Relaxed structures from a DFT study of P on S's site at the Zn core of the 30° Shockley partial in ZnS (F-43m)

They can include metastable forms and reference structures, such as a clean host or a free molecule. Learned potentials proposed many of the starting structures, and made any amorphous part.

The defect in the perfect supercell (PS287Zn288, charge +1, net moment 2 μB), relaxed in r2SCAN:
576
Lattice="19.8046 -18.672 0 19.8046 18.672 0 0 0 15.2456" pbc="T T T"
Zn 22.003 -15.56 -0.001
S 22.002 -13.226 0
Zn 17.604 -12.444 0
Zn 24.203 -12.449 0.002
S 17.603 -10.111 -0.001
S 24.203 -10.114 0.003
Zn 13.203 -9.333 -0.001
Zn 19.804 -9.334 0.001
Zn 26.401 -9.339 0.007
S 13.203 -6.999 -0.001
S 19.805 -7 0.001
S 26.403 -7.004 0.007
Zn 15.404 -6.221 0
Zn 22.005 -6.222 0.003
Zn 28.599 -6.226 0.014
S 8.801 -3.889 -0.001
S 15.404 -3.887 0.001
S 22.01 -3.888 0.002
S 28.604 -3.891 0.021
Zn 30.828 -3.153 0.024
Zn 11.002 -3.111 0
Zn 17.605 -3.11 0.002
Zn 24.209 -3.111 0.003
S 11.001 -0.776 0.001
S 17.604 -0.776 0.003
S 24.208 -0.778 0.002
S 30.807 -0.793 0.004
Zn 6.599 -0.001 -0.001
Zn 13.202 0 0.002
Zn 19.805 0.001 0.003
Zn 26.405 0.001 0.001
Zn 32.999 0.003 0.003
S 6.598 2.334 0
S 13.202 2.336 0.002
S 19.805 2.335 0.002
S 26.407 2.333 -0.001
Zn 8.799 3.108 0.002
Zn 15.404 3.111 0.003
Zn 22.005 3.113 0.001
Zn 35.207 3.117 0
S 8.799 5.445 0.003
S 15.403 5.447 0.003
S 22.005 5.447 0
Zn 10.999 6.214 0.005
Zn 17.606 6.223 0.002
Zn 24.205 6.225 -0.001
S 10.999 8.553 0.007
S 17.604 8.559 0
Zn 13.201 9.315 0.008
Zn 19.806 9.335 -0.002
S 13.2 11.656 0.014
Zn 18.704 -15.556 1.905
S 18.702 -13.224 1.904
S 25.303 -13.227 1.907
Zn 14.303 -12.444 1.904
Zn 20.903 -12.446 1.906
S 14.303 -10.111 1.904
S 20.903 -10.113 1.907
S 27.504 -10.116 1.91
Zn 9.902 -9.334 1.904
Zn 16.503 -9.333 1.906
Zn 23.102 -9.336 1.909
S 9.902 -7.001 1.904
S 16.504 -6.999 1.906
S 23.104 -7.002 1.909
S 29.705 -7.005 1.914
Zn 12.103 -6.222 1.905
Zn 18.704 -6.222 1.907
Zn 25.301 -6.226 1.914
Zn 31.904 -6.23 1.922
S 5.498 -3.89 1.902
S 12.103 -3.888 1.906
S 18.706 -3.888 1.908
S 25.303 -3.891 1.912
S 31.904 -3.895 1.947
Zn 7.7 -3.112 1.904
Zn 14.304 -3.111 1.907
Zn 20.906 -3.111 1.908
Zn 27.497 -3.111 1.925
Zn 34.098 -3.109 1.906
S 1.094 -0.779 1.901
S 7.699 -0.778 1.905
S 14.303 -0.776 1.907
S 20.906 -0.777 1.909
S 27.505 -0.779 1.909
S 34.105 -0.777 1.901
Zn 3.298 0 1.903
Zn 9.9 -0.001 1.907
Zn 16.504 0 1.909
Zn 23.105 0.001 1.908
Zn 29.703 -0.003 1.91
Zn 36.306 0.005 1.905
S 3.297 2.333 1.904
S 9.9 2.334 1.907
S 16.504 2.336 1.909
S 23.106 2.334 1.907
S 29.709 2.33 1.901
S 36.306 2.336 1.903
Zn 5.498 3.11 1.907
Zn 12.101 3.108 1.909
Zn 18.705 3.112 1.908
Zn 25.305 3.113 1.905
Zn 31.907 3.115 1.904
S 12.102 5.445 1.91
S 18.704 5.447 1.907
S 25.306 5.446 1.904
S 31.907 5.447 1.902
Zn 7.698 6.22 1.91
Zn 14.303 6.217 1.91
Zn 20.906 6.224 1.906
Zn 27.506 6.225 1.902
S 14.304 8.555 1.912
S 20.904 8.559 1.904
S 27.507 8.558 1.903
Zn 9.897 9.331 1.915
Zn 16.505 9.336 1.905
Zn 23.106 9.336 1.903
S 16.499 11.673 1.9
S 23.104 11.67 1.902
Zn 18.703 12.446 1.9
Zn 25.306 12.447 1.903
S 18.69 14.782 1.892
Zn 20.899 15.561 1.897
S 19.803 -16.336 3.809
Zn 22.004 -15.558 3.811
S 15.403 -13.223 3.809
S 22.003 -13.225 3.811
Zn 17.604 -12.444 3.811
Zn 24.203 -12.448 3.813
S 11.003 -10.112 3.809
S 17.603 -10.111 3.811
S 24.204 -10.114 3.814
Zn 13.203 -9.332 3.81
Zn 19.803 -9.334 3.813
Zn 26.402 -9.338 3.817
S 13.203 -6.999 3.811
S 19.804 -7 3.813
S 26.404 -7.003 3.817
Zn 8.801 -6.223 3.809
Zn 15.404 -6.221 3.812
Zn 22.003 -6.223 3.815
Zn 28.602 -6.227 3.821
S 8.8 -3.889 3.81
S 15.405 -3.887 3.813
S 22.005 -3.889 3.816
S 28.601 -3.891 3.825
S 35.209 -3.891 3.801
Zn 4.398 -3.112 3.806
Zn 11.001 -3.111 3.811
Zn 17.606 -3.11 3.814
Zn 24.202 -3.111 3.819
Zn 30.795 -3.107 3.836
S 4.397 -0.778 3.808
S 11.001 -0.777 3.812
S 17.605 -0.775 3.814
S 24.206 -0.778 3.815
S 30.806 -0.776 3.813
S 37.407 -0.776 3.806
Zn 0 0.003 3.809
Zn 6.599 -0.001 3.811
Zn 13.202 -0.001 3.813
Zn 19.805 0.001 3.815
Zn 26.402 0.003 3.815
Zn 33.007 0.005 3.809
S 6.599 2.333 3.811
S 13.202 2.334 3.814
S 19.805 2.335 3.814
S 26.407 2.334 3.811
S 33.008 2.336 3.808
Zn 8.799 3.11 3.813
Zn 15.403 3.11 3.814
Zn 22.005 3.113 3.813
Zn 28.605 3.114 3.808
Zn 35.208 3.117 3.809
S 8.8 5.445 3.814
S 15.404 5.446 3.815
S 22.005 5.446 3.812
S 28.608 5.446 3.807
Zn 11 6.22 3.816
Zn 17.605 6.224 3.812
Zn 24.206 6.224 3.81
Zn 30.807 6.228 3.809
S 11.002 8.556 3.817
S 17.603 8.56 3.811
S 24.206 8.558 3.809
Zn 13.202 9.33 3.818
Zn 19.805 9.336 3.809
Zn 26.406 9.336 3.808
S 13.205 11.664 3.82
S 19.802 11.671 3.806
S 26.405 11.67 3.808
Zn 15.404 12.447 3.811
Zn 22.005 12.448 3.807
S 21.999 14.782 3.802
Zn 17.604 15.563 3.806
Zn 18.705 -15.556 5.715
S 18.704 -13.223 5.716
S 25.305 -13.226 5.718
Zn 14.304 -12.442 5.715
Zn 20.904 -12.445 5.717
S 14.304 -10.11 5.716
S 20.904 -10.112 5.718
S 27.506 -10.115 5.721
Zn 9.902 -9.333 5.714
Zn 16.504 -9.332 5.717
Zn 23.103 -9.336 5.72
S 9.902 -7 5.715
S 16.505 -6.998 5.718
S 23.105 -7.001 5.721
S 29.708 -7.003 5.723
Zn 12.103 -6.221 5.716
Zn 18.705 -6.221 5.719
Zn 25.303 -6.225 5.723
Zn 31.907 -6.228 5.723
S 5.498 -3.89 5.713
S 12.103 -3.887 5.717
S 18.707 -3.887 5.721
S 25.304 -3.89 5.725
S 31.914 -3.894 5.718
Zn 7.7 -3.112 5.715
Zn 14.303 -3.11 5.718
Zn 20.907 -3.11 5.724
Zn 27.498 -3.109 5.728
Zn 34.111 -3.108 5.707
S 1.1 -0.777 5.713
S 7.699 -0.778 5.716
S 14.303 -0.776 5.719
S 20.906 -0.777 5.721
S 27.506 -0.777 5.721
S 34.109 -0.776 5.711
Zn 3.301 0.002 5.715
Zn 9.9 -0.001 5.718
Zn 16.504 0.001 5.72
Zn 23.105 0.001 5.722
Zn 29.702 0.009 5.714
Zn 36.31 0.005 5.712
S 3.3 2.335 5.716
S 9.901 2.334 5.719
S 16.504 2.337 5.721
S 23.107 2.334 5.719
S 29.707 2.339 5.714
S 36.308 2.337 5.713
Zn 5.5 3.112 5.717
Zn 12.101 3.11 5.719
Zn 18.705 3.113 5.719
Zn 25.305 3.113 5.718
Zn 31.908 3.119 5.713
S 12.102 5.445 5.721
S 18.704 5.448 5.719
S 25.307 5.446 5.716
S 31.908 5.45 5.714
Zn 7.699 6.222 5.72
Zn 14.302 6.221 5.721
Zn 20.905 6.225 5.717
Zn 27.506 6.225 5.713
S 14.304 8.556 5.722
S 20.904 8.559 5.715
S 27.507 8.558 5.714
Zn 9.9 9.333 5.722
Zn 16.505 9.334 5.717
Zn 23.106 9.336 5.715
S 16.505 11.67 5.714
S 23.103 11.671 5.713
Zn 18.706 12.448 5.713
Zn 25.305 12.448 5.714
S 18.706 14.783 5.707
Zn 20.907 15.563 5.711
S 19.805 -16.335 7.62
Zn 22.006 -15.557 7.621
S 15.404 -13.221 7.62
S 22.005 -13.224 7.623
Zn 17.605 -12.442 7.621
Zn 24.205 -12.447 7.623
S 11.003 -10.11 7.62
S 17.605 -10.109 7.623
S 24.205 -10.113 7.625
Zn 13.203 -9.331 7.621
Zn 19.805 -9.332 7.624
Zn 26.404 -9.337 7.625
S 13.203 -6.998 7.622
S 19.807 -6.998 7.625
S 26.408 -7.001 7.628
Zn 8.801 -6.223 7.62
Zn 15.404 -6.22 7.623
Zn 22.006 -6.222 7.627
Zn 28.606 -6.226 7.627
S 8.8 -3.889 7.621
S 15.405 -3.886 7.624
S 22.012 -3.888 7.63
S 28.609 -3.889 7.629
S 35.217 -3.89 7.607
Zn 4.402 -3.111 7.62
Zn 11.001 -3.111 7.622
Zn 17.605 -3.109 7.626
Zn 24.211 -3.11 7.633
Zn 30.802 -3.102 7.6
S 4.4 -0.777 7.621
S 11.001 -0.776 7.623
S 17.605 -0.775 7.626
S 24.208 -0.778 7.628
S 30.808 -0.772 7.615
S 37.41 -0.775 7.616
Zn 0.003 0.005 7.618
Zn 6.601 0 7.622
Zn 13.202 0 7.625
Zn 19.805 0.002 7.627
Zn 26.404 0.002 7.626
Zn 33.01 0.008 7.613
S 6.6 2.335 7.623
S 13.202 2.336 7.626
S 19.805 2.336 7.625
S 26.407 2.335 7.624
S 33.009 2.339 7.618
Zn 8.8 3.111 7.624
Zn 15.403 3.112 7.626
Zn 22.005 3.114 7.625
Zn 28.604 3.119 7.618
Zn 35.21 3.119 7.618
S 8.801 5.446 7.625
S 15.403 5.449 7.628
S 22.006 5.447 7.623
S 28.607 5.45 7.62
Zn 11 6.222 7.625
Zn 17.605 6.224 7.625
Zn 24.206 6.225 7.622
Zn 30.807 6.23 7.619
S 11.003 8.558 7.627
S 17.604 8.56 7.624
S 24.206 8.559 7.62
Zn 13.202 9.333 7.625
Zn 19.806 9.336 7.621
Zn 26.407 9.336 7.62
S 13.206 11.668 7.627
S 19.803 11.671 7.619
S 26.405 11.67 7.62
Zn 15.406 12.447 7.619
Zn 22.006 12.448 7.619
S 22.004 14.783 7.617
Zn 17.611 15.565 7.611
Zn 18.707 -15.553 9.524
S 18.705 -13.221 9.527
S 25.305 -13.225 9.53
Zn 14.304 -12.441 9.524
Zn 20.906 -12.444 9.528
S 14.304 -10.109 9.527
S 20.906 -10.11 9.53
S 27.506 -10.113 9.532
Zn 9.902 -9.333 9.526
Zn 16.505 -9.331 9.528
Zn 23.106 -9.333 9.53
S 9.902 -7 9.527
S 16.505 -6.997 9.529
S 23.11 -6.998 9.533
S 29.71 -7.001 9.534
Zn 12.102 -6.221 9.527
Zn 18.705 -6.22 9.53
Zn 25.309 -6.223 9.533
Zn 31.908 -6.225 9.529
S 5.499 -3.89 9.526
S 12.102 -3.887 9.528
S 18.707 -3.886 9.532
S 25.323 -3.888 9.541
S 31.92 -3.889 9.487
Zn 7.701 -3.112 9.527
Zn 14.303 -3.11 9.53
Zn 20.907 -3.109 9.534
Zn 27.523 -3.108 9.538
Zn 34.117 -3.104 9.501
S 1.099 -0.776 9.524
S 7.7 -0.777 9.528
S 14.303 -0.775 9.53
S 20.906 -0.776 9.532
S 27.511 -0.777 9.533
S 34.111 -0.772 9.52
Zn 3.302 0.002 9.526
Zn 9.901 0 9.529
Zn 16.503 0.002 9.531
Zn 23.105 0.003 9.534
Zn 29.703 0.013 9.512
Zn 36.312 0.009 9.518
S 3.3 2.336 9.527
S 9.901 2.336 9.53
S 16.504 2.337 9.531
S 23.107 2.335 9.53
S 29.708 2.342 9.525
S 36.309 2.339 9.524
Zn 5.501 3.113 9.528
Zn 12.102 3.111 9.531
Zn 18.705 3.113 9.531
Zn 25.305 3.114 9.529
Zn 31.908 3.122 9.52
S 12.102 5.448 9.532
S 18.705 5.448 9.53
S 25.307 5.447 9.527
S 31.908 5.453 9.525
Zn 7.7 6.223 9.529
Zn 14.302 6.223 9.533
Zn 20.906 6.225 9.528
Zn 27.506 6.226 9.527
S 14.302 8.563 9.535
S 20.905 8.559 9.527
S 27.507 8.559 9.526
Zn 9.9 9.335 9.529
Zn 16.506 9.336 9.529
Zn 23.107 9.336 9.526
S 16.502 11.672 9.528
S 23.105 11.671 9.525
Zn 18.706 12.447 9.525
Zn 25.306 12.448 9.525
S 18.706 14.783 9.519
Zn 20.91 15.563 9.523
S 19.803 -16.335 11.431
Zn 22.006 -15.557 11.432
S 15.404 -13.219 11.431
S 22.005 -13.223 11.434
Zn 17.606 -12.442 11.432
Zn 24.205 -12.446 11.435
S 11.003 -10.111 11.432
S 17.605 -10.109 11.434
S 24.207 -10.11 11.437
Zn 13.203 -9.332 11.432
Zn 19.805 -9.332 11.435
Zn 26.406 -9.334 11.436
S 13.203 -6.998 11.433
S 19.807 -6.998 11.436
S 26.414 -6.997 11.44
Zn 8.802 -6.223 11.432
Zn 15.404 -6.221 11.434
Zn 22.006 -6.221 11.437
Zn 28.613 -6.221 11.438
S 8.801 -3.888 11.433
S 15.404 -3.886 11.435
S 22.012 -3.887 11.439
S 28.65 -3.884 11.449
S 35.214 -3.888 11.411
Zn 4.401 -3.112 11.432
Zn 11.002 -3.111 11.434
Zn 17.605 -3.109 11.437
Zn 24.21 -3.109 11.442
Zn 30.878 -3.095 11.4
S 4.398 -0.777 11.433
S 11.002 -0.776 11.435
S 17.604 -0.775 11.437
S 24.209 -0.777 11.438
S 30.811 -0.762 11.42
S 37.408 -0.774 11.427
Zn 0.005 0.006 11.429
Zn 6.6 0 11.433
Zn 13.202 0 11.436
Zn 19.805 0.002 11.438
Zn 26.407 0.003 11.439
Zn 33.008 0.02 11.416
S 6.599 2.335 11.435
S 13.203 2.337 11.437
S 19.805 2.336 11.437
S 26.408 2.335 11.435
S 33.009 2.347 11.428
Zn 8.8 3.11 11.435
Zn 15.404 3.112 11.437
Zn 22.005 3.113 11.436
Zn 28.606 3.113 11.434
Zn 35.212 3.123 11.426
S 8.8 5.447 11.437
S 15.404 5.449 11.437
S 22.006 5.447 11.434
S 28.608 5.446 11.433
Zn 11.001 6.218 11.437
Zn 17.606 6.224 11.436
Zn 24.206 6.225 11.433
Zn 30.807 6.228 11.431
S 11 8.559 11.439
S 17.604 8.56 11.435
S 24.206 8.559 11.432
Zn 13.2 9.328 11.441
Zn 19.807 9.335 11.433
Zn 26.406 9.337 11.432
S 13.197 11.673 11.444
S 19.803 11.671 11.431
S 26.406 11.671 11.431
Zn 15.402 12.443 11.432
Zn 22.006 12.447 11.431
S 22.002 14.782 11.431
Zn 17.621 15.568 11.422
Zn 18.708 -15.554 13.337
S 18.703 -13.223 13.339
S 25.303 -13.225 13.341
Zn 14.303 -12.443 13.338
Zn 20.905 -12.445 13.34
S 14.303 -10.111 13.338
S 20.905 -10.111 13.341
S 27.501 -10.115 13.344
Zn 9.902 -9.334 13.338
Zn 16.504 -9.332 13.339
Zn 23.105 -9.335 13.342
S 9.902 -7 13.338
S 16.504 -6.999 13.34
S 23.108 -7 13.343
Zn 12.102 -6.222 13.339
Zn 18.705 -6.221 13.342
Zn 25.306 -6.223 13.345
S 5.499 -3.89 13.337
S 12.102 -3.887 13.34
S 18.706 -3.887 13.342
S 25.321 -3.888 13.344
Zn 7.701 -3.112 13.339
Zn 14.303 -3.11 13.341
Zn 20.906 -3.11 13.343
Zn 27.522 -3.112 13.349
Zn 34.123 -3.074 13.288
S 1.095 -0.778 13.336
S 7.7 -0.777 13.339
S 14.303 -0.775 13.342
S 20.906 -0.776 13.343
S 27.512 -0.779 13.342
S 34.106 -0.756 13.33
Zn 3.3 0.001 13.338
Zn 9.901 -0.001 13.341
Zn 16.504 0.001 13.343
Zn 23.105 0.002 13.343
Zn 29.712 -0.007 13.342
Zn 36.323 0.015 13.332
S 3.297 2.334 13.339
S 9.901 2.335 13.341
S 16.504 2.336 13.342
S 23.106 2.335 13.341
S 29.71 2.328 13.338
S 36.306 2.342 13.336
Zn 5.499 3.111 13.34
Zn 12.102 3.109 13.342
Zn 18.705 3.113 13.342
Zn 25.305 3.114 13.34
Zn 31.906 3.117 13.337
S 12.102 5.448 13.343
S 18.705 5.447 13.341
S 25.306 5.447 13.339
S 31.907 5.448 13.337
Zn 7.699 6.218 13.343
Zn 14.304 6.219 13.343
Zn 20.906 6.224 13.34
Zn 27.506 6.225 13.338
S 14.303 8.56 13.344
S 20.905 8.559 13.339
S 27.507 8.558 13.337
Zn 9.898 9.315 13.347
Zn 16.507 9.335 13.341
Zn 23.106 9.336 13.338
S 16.5 11.672 13.338
S 23.105 11.67 13.337
Zn 18.705 12.445 13.336
Zn 25.306 12.448 13.337
S 18.695 14.782 13.334
Zn 20.904 15.561 13.336
S 29.696 -7.015 13.351
Zn 31.892 -6.237 13.365
P 31.884 -3.895 13.351
S 19.8 -16.338 15.243
S 15.402 -13.224 15.243
S 11.002 -10.112 15.243
Zn 8.802 -6.223 15.244
S 35.173 -3.886 15.221
Zn 4.399 -3.112 15.243
S 4.397 -0.778 15.243
S 37.4 -0.778 15.24
Zn -0.001 0.001 15.242
S 33.006 2.334 15.241
Zn 28.606 3.112 15.242
S 28.608 5.444 15.243
Zn 30.806 6.227 15.243
S 24.206 8.558 15.243
Zn 26.406 9.337 15.243
S 19.802 11.67 15.241
S 26.406 11.67 15.243
Zn 15.397 12.445 15.241
Zn 22.006 12.446 15.242
S 22 14.781 15.241
Zn 17.595 15.563 15.233
